DFT-HSE06 gives platinum replacing zirconium (PtZr) in m-ZrO<sub>2</sub> a distance between Pt and its nearest neighbor O in the -2 charge state of 1.97 Å, a Pt dopant offset from the lattice site at q = -2 of 0.86 Å, a distance between Pt and its nearest neighbor O in the -4 charge state of 1.92 Å and a Pt dopant offset from the lattice site at q = -4 of 1.43 Å.